Computed values

Ba₂GeS₃F₂ (Pnma, orthorhombic) | DFT (r2SCAN) | Ge quadrupolar coupling constant CQ (absolute value): 47.6 MHz | highest Ge NQR frequency: 7.88 MHz | principal EFG component Vzz at the F site: -0.44 ×10²¹ V/m² | F-site field-gradient asymmetry parameter: 0.33
C₃₂H₁₆GeI₂N₈ (P1̄, triclinic) | r2SCAN+rVV10 | I quadrupolar coupling constant CQ (absolute value): 817 MHz | highest I NQR frequency: 245 MHz
Li₂ScInO₄ (P2/m, monoclinic) | DFT (r2SCAN) | In quadrupolar coupling constant CQ (absolute value): 73.9 MHz | highest In NQR frequency: 12.3 MHz
CaGeWO₆ (P3̄1c, trigonal) | DFT (r2SCAN) | O quadrupolar coupling constant CQ (absolute value): 2.49 MHz | highest O NQR frequency: 0.698 MHz
Sr₂CaZn (P4/mmm, tetragonal) | DFT (r2SCAN) | Ca quadrupolar coupling constant CQ (absolute value): 0.147 MHz | highest Ca NQR frequency: 0.031 MHz | principal EFG component Vzz at the Zn site: 0.42 ×10²¹ V/m² | Zn-site field-gradient asymmetry parameter: 0.00 | Zn quadrupolar coupling constant CQ (absolute value): 1.24 MHz | highest Zn NQR frequency: 0.373 MHz
ZrCo2Ni4 (I4/mmm) | DFT (r2SCAN) | Co quadrupolar coupling constant CQ (absolute value): 26.5 MHz | highest Co NQR frequency: 5.67 MHz | principal EFG component Vzz at the Ni site: -3.32 ×10²¹ V/m² | Ni-site field-gradient asymmetry parameter: 0.54 | Ni quadrupolar coupling constant CQ (absolute value): 13.0 MHz | highest Ni NQR frequency: 6.81 MHz
Nb₃Co₃N (Fd3̄m, cubic) | DFT (r2SCAN) | N quadrupolar coupling constant CQ (absolute value): 0.278 MHz | highest N NQR frequency: 0.209 MHz
BiZnFeO₅ (P2₁/c, monoclinic) | r2SCAN+U | Zn quadrupolar coupling constant CQ (absolute value): 18.3 MHz | highest Zn NQR frequency: 5.46 MHz | principal EFG component Vzz at the Fe site: 5.80 ×10²¹ V/m² | Fe-site field-gradient asymmetry parameter: 0.15